crystal & space group & system & functional & lowest optical phonon frequency at Γ (imaginary shown as negative) [1/cm] \\
\hline
NbIrCo & P63/mmc & +3.6% uniaxial strain along [11-20], other dimensions held & DFT-PBEsol & 77.15 \\